Simulation summary

[LDA] Ti₃Ag₂ [I4/mmm], zinc dopant on a silver site, site fraction 1/18: mean density of states in a window of roughly ±0.4 eV centred on EF = 1.091 states/eV per atom